[DFT-HSE06] H interstitial within a freestanding 1T-PtSe2 monolayer (remark: such values missed their lab check): transition level above valence band (0/-1) = 1.37 eV, transition level below conduction band (0/-1) = 0.61 eV, transition level relative to the vacuum level (0/-1) = -4.76 eV
[DFT-PBEsol] Cu (space group Fm-3m), Fe on Cu's site at the 1/2⟨110⟩ 60° dislocation, Burgers vector 1/2⟨110⟩, line along ⟨110⟩, glide plane (111), one defect per 7.6 Å of line (remark: the same calculation in r2SCAN missed its lab check; only the best place tried, as it's hardly bound or is repelled): binding energy to the dislocation (positive if they attract) = 0.01 eV
[RPBE//rev-vdW-DF2] Ni(CH2CHCH)Cp adsorbed on Al/Ni-terminated NiAl(110) (remark: the same calculation in rev-vdW-DF2 missed its lab check): formation energy (against Ni(s), CH4(g) and H2(g)) = 10.97 eV
[scalar-relativistic CCSD(T)] F–Cl pair (neutral atoms, isolated), lowest electronic state found, relative to the separate atoms (remark: not checked against measurements): interaction energy (0.8 Å apart) = 73.46 eV, interaction energy (0.9 Å apart) = 39.74 eV, interaction energy (1 Å apart) = 20.77 eV, interaction energy (1.1 Å apart) = 9.969 eV, interaction energy (1.2 Å apart) = 3.823 eV, interaction energy (1.3 Å apart) = 0.387 eV
[DFT-r2SCAN] monoclinic P21/c phase of Hf0.5Zr0.5O2 with 6.25 cat.% Al, a compensating O-vacancy site fraction of 1.56% and an uncompensated one of 1.56%, stress-free, one quasi-random Hf15Zr15Al2O62 cell (remark: not checked against measurements): mean static permittivity (at fixed strain) = 18.4, mean optical permittivity = 4.80, lowest principal static permittivity (at fixed strain) = 15.4, middle principal static permittivity (at fixed strain) = 19.0, highest principal static permittivity (at fixed strain) = 20.8
[RPBE on rescaled r2SCAN geometries] WSi2 (space group I4/mmm), free-standing 0.68 nm thick (110) film, 3 atomic layers, with 5.6 N atoms/nm² adsorbed in an ordered layer on the top face, 300 K, current along [1-1-1] (remark: not checked against measurements): ballistic conductance per width = 6.29 G₀/nm, ballistic conductance per cross-sectional area = 0.707 ×10¹⁵ S/m², ratio to the bulk's ballistic conductance per area = 4.44, ratio to the bulk's conductivity (at the same constant relaxation time) = 2.06, ratio to the clean film's ballistic conductance (along the same crystal direction) = 0.860
[DFT-PBEsol] wurtzite ZnO containing 33.3 at.% magnesium relative to total cations, (0001) film at +1% biaxial strain, one quasi-random Zn32Mg16O48 cell, single domain (remark: the same calculation in r2SCAN+rVV10 missed its lab check): piezoelectric constant d33,f of a clamped film (along its normal) = 9.30 pm/V
[HSE06 on r2SCAN+rVV10 geometries] (001)-oriented TiO2/HfO2 superlattice in the rutile structure, 5 and 1 cation planes in turn, stress-free, space group C2/m (remark: not checked against measurements; the rutile cell can't hold a distortion that may lower it): calculated band gap = 3.58 eV
[ωB97M-V/C-PCM//B3LYP-D4] silicon nitride wet-etch step in which water, aided by NH3, cleaves the Si-N bond of the model cluster Si(NHSiH3)2(OH)-NHSiH3 in aqueous solution, 3 further explicit waters, etchant at 1 mol/L, associative path (remark: this method missed its lab check): Gibbs energy of the reactant complex relative to the separated reactants (25 °C) = 26.5 kJ/mol, Gibbs energy of the first transition state relative to the separated reactants (Si-O forms, 25 °C) = 61.7 kJ/mol, Gibbs energy of the first intermediate relative to the separated reactants (adduct, 25 °C) = 61.1 kJ/mol, Gibbs energy of the second transition state relative to the separated reactants (H transfer, 25 °C) = 66.8 kJ/mol, Gibbs energy of the second intermediate relative to the separated reactants (adduct, 25 °C) = 69.3 kJ/mol, Gibbs energy of the third transition state relative to the separated reactants (H transfer, 25 °C) = 80.2 kJ/mol
[binary-encounter-Bethe (BEB) theory on Hartree-Fock orbitals with an ωB97M-V threshold] gaseous NBr2, name: nitrogen dibromide (remark: not checked against measurements): total electron-impact ionization cross section at 70 eV = 9.32 Å², total electron-impact ionization cross section at 100 eV = 8.88 Å², total electron-impact ionization cross section at 200 eV = 6.83 Å², total electron-impact ionization cross section at 500 eV = 3.90 Å², total electron-impact ionization cross section at 1000 eV = 2.34 Å²
[r2SCAN + harmonic transition-state theory] Ge2Si≡Si• center near the interface of HfO2/SiO2 with Si0.75Ge0.25(001) coherently strained to Si, 0.6 Å into the Si0.75Ge0.25 from interface 4, the lower (001) face of Si0.75Ge0.25 against SiO2, total charge 0, reaction: Si• + NH3 → Si-NH2 + H (remark: one path at one site in one model; the bonds that change differ from those named; the released atom ends up bonded, not free; only H's modes are counted; no tunnelling; not checked against measurements): kinetic isotope effect on the forward rate, hydrogen over deuterium (at 125 °C) = 7.1, kinetic isotope effect on the forward rate, hydrogen over deuterium (at 400 °C) = 3.1, kinetic isotope effect on the reverse rate, hydrogen over deuterium (at 125 °C) = 1.9, kinetic isotope effect on the reverse rate, hydrogen over deuterium (at 400 °C) = 1.6
[PBEsol on r2SCAN+rVV10 geometries] polar o-phase (Pca21) HfO2 (001) film with 6 layers of metal ions and vacuum on both sides, polar axis c, 1×2 cell, with 2 × (OH⁻ added on the positive face and H⁺ added on the negative face), doped with 1 Si for Hf per 52 Å² cell, dopants in the outermost cation layer at the polarization's negative face (remark: not checked against measurements; includes a lasting rearrangement of the host; sensitive to the arrangement of H): change on doping in the vacuum-level step (polarization's positive face minus polarization's negative face) = -1.42 eV
[PBEsol + Landauer transport] MnP-type NiSi (110) twin boundary with Zn in place of Ni, 1.47 solute atoms per nm² (remark: the same calculation in r2SCAN missed its lab check on pure metals' clean boundaries; may not be converged): specific resistance added to the clean boundary's = -0.040 fΩ m², specific resistance = 1.11 fΩ m², mean electron reflection probability = 40.6 %, Landauer conductance per area = 0.3663 ×10¹⁵ S/m²
[r2SCAN+rVV10//rev-vdW-DF2] the reaction cyclo[C(CCH)CCHCHCHCH]* → cyclo[CCCHCHCHCH]* + CHC* on Ru(10-15) (remark: not checked against measurements): reaction energy (each species adsorbed separately) = -0.04 eV
[HSE06 ΔSCF on r2SCAN geometries] non-crystalline Ga-Zn oxide of metal composition Ga:Zn = 1:2, hydroxyl's O at interstitial H (charge -1; with two electrons trapped on metals) (remark: a learned potential made the glass; some sites may ionize in a larger cell; some sites include a lasting rearrangement of the glass; most sites are probably less stable than at charge +1): scatter (1σ) of the core-level O 1s binding-energy shift (over 8 sites) = 0.62 eV
[RPBE on rescaled r2SCAN geometries] cubic TiN (space group Fm-3m, no. 225), freestanding [110]-oriented nanowire, 0.57 nm in diameter,, 8 atoms per repeat, as Ti4N4, 300 K, current along the wire (remark: not checked against measurements; gapped, so only thermal carriers conduct and the value is very unsure): ballistic conductance = 0.944 G₀, ballistic conductance per cross-sectional area = 0.283 ×10¹⁵ S/m², ratio to the bulk's ballistic conductance per area = 0.230, ratio to the bulk's conductivity (at the same constant relaxation time) = 0.0637, share of the ballistic conductance in the better-conducting spin channel = 50 %
[PBE0-D3(BJ) on r2SCAN+rVV10 geometries] amorphous Si44O66 (SiOₓ, x = 1.5), reaction Si-Si + H2O → Si-OH + H-Si of one molecule with one Si-Si bond, at one 2.31 Å bond picked as typical, with the attacked Si bonded to 1 O and 3 Si, and the leaving Si to 3 O and 1 Si at angles of 105°, 111° and 116° to the bond (remark: not checked against measurements; the glass is a bond-switching model): energy of the molecule beside the bond before it reacts (relative to the free gas and the empty glass) = -0.55 eV
[r2SCAN+rVV10] wurtzite-type AlN with magnesium substituted on 4.17% and tantalum on 2.08% of the cation sites, stress-free, one quasi-random Al45Mg2TaN48 cell, lowest unconstrained path found for polarization reversal in 48 formula units (remark: not checked against measurements): switching barrier = 88.7 meV per formula unit
[optB88-vdW//rev-vdW-DF2] reaction Al(CH3)(Cp)* → Al(Cp)* + CH3* on Al/Ir-terminated IrAl(110) (remark: the same calculation in rev-vdW-DF2 missed its lab check): activation barrier from the adsorbed reactant = 1.45 eV
[r2SCAN+rVV10//rev-vdW-DF2] the reaction Al(CH3)Cl* → Al(CH3)* + Cl* on W(110) (remark: the same calculation in rev-vdW-DF2 missed its lab check; a bond is so stretched that an adsorbate may be little more than its pieces): activation barrier from the adsorbed reactant = 0.04 eV
[PBE0-D3(BJ) on r2SCAN+rVV10 geometries] hydrogenated a-SiC containing 42 atom % H (Si40C44H60 supercell), reaction Si-CH3 + HF → Si-F + CH4 of one molecule with one Si-CH3 bond, at one 1.88 Å bond picked as typical, with the attacked Si bonded to 1 H and 3 C, and the leaving C to 3 H and 1 Si at angles of 109°, 111° and 115° to the bond (remark: barely checked against measurements; the glass is a bond-switching model; probably about 0.2 eV too low, to judge by coupled cluster on molecules): transition-state energy (relative to the free gas and the empty glass) = 1.66 eV, activation barrier (from the molecule's lowest state beside the bond) = 1.43 eV
[DFT-r2SCAN] Al3Sc (space group Pm-3m), Mo on Sc's site (remark: not checked against measurements): solution energy (against bulk Mo and bulk Sc) = 1.64 eV
[r2SCAN molecular dynamics] Si(100)-(2×1):Br with one Br per dimer Si atom, one impact of a neutral 25 eV Ar atom, incident along the normal, aimed at a point 0.1 Å from the highest Si atom, on a line that passes 0.77 Å from Br 2.1 Å above the top and 0.10 Å from Si at the top, slab at 0 K, depths below the host's highest atom, negative above it (remark: one trajectory, not a mean): kinetic energy of the slab (at 39.3 fs) = 13.77 eV, kinetic energy of the slab (at 50.3 fs) = 14.77 eV, kinetic energy of the slab (at 67 fs) = 16.95 eV, kinetic energy of the slab (at 81.9 fs) = 15.70 eV, kinetic energy of the slab (at 95.2 fs) = 13.09 eV, kinetic energy of the slab (at 108.8 fs) = 10.79 eV
[LAK on r2SCAN geometries] amorphous Ga2O3 (a-Ga2O3), O atom (neighbours Ga at 1.84 Å (which has 4 O), Ga at 1.88 Å (4 O), Ga at 1.95 Å (5 O); 2.58 Å from the defect) at interstitial H (charge -1; as H on metal; nearest metals Ga at 1.6 Å, Ga at 2.5 Å, Ga at 2.6 Å, Ga at 2.8 Å and Ga at 3.7 Å) (remark: such values missed their lab check; a learned potential made the glass; usually not the lowest form at this charge; includes a lasting rearrangement of the glass): quadrupole coupling C_Q of ¹⁷O = 5.84 MHz, field-gradient asymmetry η = 0.36